- ordered Mo₀.₅W₀.₅O₂ (P-6m2): rev-vdW-DF2 calculated smallest direct gap 1.281 eV
- SnSi₅Ge₆ (Pmm2), -1.5% uniaxial strain along [100]: PET-OMat-S (machine-learned potential) volume 22.9 Å³/atom
- As₂SeTe₂ (R-3m): PBE+D4 volume 25.8 Å³/atom
- ordered VTa₀.₅Nb₀.₅O₄ (Imm2): PBE magnetic moment 0.33 μB/atom